formula; symmetry; system; theory; remark; result; observed
monoclinic Cd3SSe2; #8; neutral Cd monovacancy (site 6 of 6), 36-atom cell, from the pure elements; r2SCAN+D4; doubtful: it includes the strain energy of another functional's geometry; formation energy E_f 4.2 eV; -
InSb-IV; #63; neutral In monovacancy (site 1 of 2), 24-atom cell, In-rich; BLYP; doubtful: it includes the strain energy of another functional's geometry; formation energy E_f 0.0 eV; -
monoclinic SbGaSe2Te; #12; -; DFT-LDA; -; density of states within about 0.2 eV of the Fermi energy 0.324 states/eV per atom; -
trigonal HfSiC2; #156; -; PW91; doubtful: it includes the strain energy of another functional's geometry; E_form -0.1 eV/atom; -
(111) L12 ScIr3 surface; -; 4.5 Å film; GGA-PBEsol; -; surface energy 2.3 J/m^2; -
(010) orthorhombic Sc2GaN3 surface; #71; 6.7 Å film; GGA-PBEsol; -; electron affinity χ 3.2 eV; -
monoclinic AlCl3; #12; freestanding sheet, 3 layers; r2SCAN+rVV10; -; calculated band gap 5.9 eV; -
(001) tetragonal AuSn2 surface; #139; 12.9 Å film; GGA-PBEsol; -; surface energy 0.4 J/m^2; -
rhombohedral TaSeTe; #160; -; PBE+D3(BJ); -; "unit cell dimension a 3.525 angstrom; c 19.55 angstrom"; -
orthorhombic W3MoS8; #25; Br dopant on a S site (site 1 of 4), 1 in 16; SevenNet-l3i5+D3(BJ) (machine-learned potential); -; ΔE_sub 0.8 eV; -
tetragonal Zr2Ir; #140; Si dopant on an Ir site, 1 in 8; r²SCAN; -; ΔE_sub 0.4 eV; -
monoclinic Cu4Al3; #12; -; EAM (force field); -; "Voigt–Reuss–Hill shear modulus 54.43 GPa; VRH Young's modulus 145.4 GPa; Hill-averaged Poisson ratio 0.336; polycrystalline longitudinal elastic wave velocity vl 5.960 km s⁻¹; polycrystalline shear wave velocity 2.962 km s⁻¹; ΘD (elastic) 422.9 K"; -
rhombohedral Bi2Se3; R-3m; sheet, 2 layers; MACE-MPA-0+D3(BJ) (machine-learned potential); -; cleavage energy 0.4 J/m^2; -
(110) c-BN surface; -; 10.3 Å film; GGA-PBEsol; -; calculated band gap 2.4 eV; bulk BN (cubic, F-43m): band gap 6.1 eV (single crystal, indirect, absorption onset, reflectance and transmittance)
A15 Nb3Al; Pm-3n; Sn substituting for Al, 1 in 8; r²SCAN; -; ΔE_sub 0.0 eV; -
zinc-blende SiGe; F-43m; -; GFN1-xTB (tight binding); -; calculated band gap 0.3 eV; Si0.5Ge0.5 (alloy, amorphous): optical gap 1.43 eV (film, hydrogenated a-Si,Ge:H, about 50 at.% Ge, magnetron sputtered, Tauc plot)
(110) tetragonal Li2ClF surface; #123; 9.5 Å film; GGA-PBE; doubtful: the cells may differ in a second way, such as a distortion that only some of them made, so their differences needn't come from the stated change; electron affinity χ 1.4 eV; -
HfTi3Si4; Pm; Sc substituting for Hf, 1 in 4; GGA-PBEsol; -; ΔE_sub 0.1 eV; -
CsRbCaZnBr6; F-43m; -; PBE+D3; -; E_form -1.9 eV/atom; -
orthorhombic La2ScS3; #71; -; WC; doubtful: it includes the strain energy of another functional's geometry; ΔE_mix vs. Fm-3m LaS and Fm-3m ScS 76.51 meV/atom; -
BaZnOSe; Pm; -; HSE03; -; calculated band gap 1.7 eV; -
InGa2P2As; Imm2; -; revTPSS; -; hole conductivity effective mass (directional harmonic mean) 0.157 mₑ; -
rhombohedral SnPbTe2; #166; Bi dopant on a Te site, 1 in 14; r2SCAN+rVV10; -; ΔE_sub 1.3 eV; -
hexagonal NbO2; #194; freestanding sheet, 2 layers; PBE+D3(BJ); -; work function Φ 7.0 eV; -
InBP2; -; (11-20) film, about 7 Å thick (on the ordered crystal's own axes), with Sb for the outermost P; r²SCAN; -; VBM depth below vacuum 4.8 eV; -
(110) monoclinic Na2PS3 surface; #12; 5.6 Å film; HSE06@PBE; -; electron affinity χ 1.6 eV; -
CaPd2As2; -; (100)-oriented slab, about 9 Å thick (on the ordered crystal's own axes), with Ge for the outermost As; r²SCAN; doubtful; density of states within about 0.2 eV of the Fermi energy 0.519 states/eV per atom; -
cubic Laves phase TaCo2; -; Cu dopant on a Co site, 1 in 16; GGA-PBE; doubtful; M_tot per cell 2.915 μB; -
FeB-type TiSi; Pnma; -; r²SCAN; -; E_form -0.8 eV/atom; formation enthalpy -39.2 kcal/mol, or -0.85 eV/atom (orthorhombic)
monoclinic Ru2GeSi; #4; -; GGA-PBEsol; -; volume per atom 14 Å³/atom; -
triclinic In4Ga3As7; #1; neutral Ga-on-As antisite defect (next to 1 Ga and 3 In), 28-atom cell; HSE; doubtful: the step to a band edge, which was taken from another method's bands, may not hold here; calculated energy separation between the highest filled and lowest empty states 0.000 eV; -
GeBi3SbTe7; P3m1; neutral Sb-on-Bi antisite (site 3 of 3), 36-atom cell; PBE0; -; "calculated largest eigenvalue gap in the neighborhood of the Fermi level 1.150 eV; calculated energy separation between the highest filled and lowest empty states 1.150 eV"; -